First-principles data

Calculations on a neutral nitrogen-site vacancy (next to 1 Ge and 2 Si) in trigonal ordered Ge1.5Si1.5N4 (P31c, no. 159) (28-atom cell, μ_i = μ_i(pure element)) with r²SCAN (remark: doubtful) yield an E_f of 4.96 eV.
Calculations on a monoclinic rhodium silicide(001) slab (P21/c, no. 14) (d_slab = 10.2 Å) with MS2 yield an electron work function of 4.65 eV.
Calculations on an orthorhombic ordered W0.2Mo0.8(010) slab (Fmmm, no. 69) (d_slab = 4.4 Å) with GGA-PBEsol yield an electron work function of 4.55 eV.
With GGA-PBE, we obtain for a silicon-for-aluminum substitution in monoclinic AlMn2As (P21, no. 4) (doped with 12.5% silicon) (remark: doubtful: the average over energy may be far from the value at the Fermi level itself, and can even change the other way) an electronic DOS in a window of about ±0.4 eV centered on the Fermi energy of 0.667 states/eV per atom and a spin polarization near the Fermi level of -16.68 %.
When bulk La2SO6 (monoclinic, C2/c) is measured, the band gap is 5.3 eV. Calculations on the (001) surface of La2SO6 (C2/c) (4.0 Å film) with LDA yield a computed band gap of 4.26 eV.
With PBE+D3(BJ), we obtain for a two-dimensional structure of monoclinic BiSbTe3 (P21/m, no. 11) (1-layer slab) a conduction band minimum below the vacuum level of 4.24 eV.
With GGA-PBEsol, we obtain for monoclinic GeSi3C3Sn (Cm, no. 8) an enthalpy of formation of 0.30 eV per atom.
With optB86b-vdW+U, we obtain for a copper-for-zinc substitution (site 3 of 4) in trigonal Zn2MgO3 (P3m1, no. 156) (doped with 25% copper) (remark: doubtful) a net magnetic moment of the simulation cell (spin only) of 1 μB and a largest local spin magnetic moment μ_spin of 0.578 μB.
With PET-OMat-S+D3(BJ) (machine-learned potential), we obtain for monoclinic Bi4Se2S3Te (Cm, no. 8) a bulk elastic modulus of 28 GPa.
Calculations on a neutral zirconium-site vacancy (4-fold site) in tetragonal TiZr2HfO8 (I-4, no. 82) (24-atom cell, μ_i = μ_i(pure element)) with r²SCAN (remark: doubtful: it includes the strain energy of another functional's geometry) yield an E_f of 14.96 eV.
In the lab, MgO (Fm-3m) shows a mean surface energy of 1 J/m² (298 K). Calculations on a B4 magnesium oxide(11-20) slab (d_slab = 9.9 Å) with GGA-PBEsol yield a γ_surf of 1.47 J/m^2.
With RPBE, we obtain for a gallium-for-silicon substitution (12-fold site) in trigonal Ti5TaC4Si2 (P3m1, no. 156) (doped with 16.7% gallium) an electronic DOS in a window of about ±0.4 eV centered on the Fermi energy of 0.311 states/eV per atom.
With r2SCAN+SOC, we obtain for a bromine-for-sulfur substitution (site 2 of 2) in rhombohedral ordered PbS0.75Se0.25 (R-3m, no. 166) (on 1 of 12 sublattice sites) (remark: doubtful: it includes the strain energy of another functional's geometry) a substitution energy of -0.12 eV.
Calculations on the (11-20) surface of In3Al2P4As (R3m) (8.1 Å film) with PBEsol+D3(BJ) yield a computed band gap of 1.29 eV.
With GGA-PBE, we obtain for a bismuth-for-selenium substitution in a sheet of Ga2AlIn3S3Se3 (on 1 of 9 sublattice sites) an electron work function of 4.84 eV.
In experiments on WB (I41/amd), the band gap is 0 eV (a metal, no gap). With rev-vdW-DF2, we obtain for tetragonal tungsten monoboride a computed band gap of 0.00 eV.
Calculations on a neutral potassium interstitial in tetragonal ordered Na0.5K0.5Cl (P4/mmm, no. 123) (32-atom simulation cell) with GGA-PBE yield a computed max. energy gap near E_F of 4.697 eV and a computed HOMO-LUMO energy gap ΔE_HL of 0.000 eV.
With optB88-vdW, we obtain for a thin (11-20)-oriented layer of PtCo (parent-cubic {110} orientation, thickness of about 8 Å, with replacement of the outermost cobalt by iron) an electron work function of 4.68 eV.
Calculations on rhombohedral P4Te3 (R-3m, no. 166) with LDA yield an electronic DOS in a window of about ±0.4 eV centered on the Fermi energy of 0.274 states/eV per atom.
Calculations on a sheet of SnTaVS6 (P312) (1 layer) with PBE+D3(BJ) yield a cleavage energy of 0.46 J/m^2.
Calculations on a hexagonal MoNbB4(11-20) slab (P6/mmm, no. 191) (d_slab = 4.6 Å) with GGA-PBEsol yield an electronic DOS in a window of about ±0.2 eV centered on the Fermi energy of 0.226 states/eV per atom.
Calculations on a neutral S-on-Se antisite in WSSe (R3m) (36-atom cell, from the pure elements) with PET-OMat-S+D3(BJ) (machine-learned potential) yield an E_f of -0.61 eV.
Calculations on a thin (001)-oriented layer of FeNi (approximately 9 Å in thickness, {10-10}-oriented in the parent hexagonal frame, ruthenium in place of the outermost iron) with GGA-PBEsol yield an average nearest-neighbor distance of 2.468 Å, a thickness between the outermost atoms of 7.283 Å and a nearest-neighbor distance between a substituted site and the rest of the film of 2.481 Å.
Calculations on a cubic cadmium selenide(001) slab (Fm-3m, no. 225) (d_slab = 8.6 Å) with PET-OMAD-S (machine-learned potential) yield a γ_surf of 0.32 J/m^2.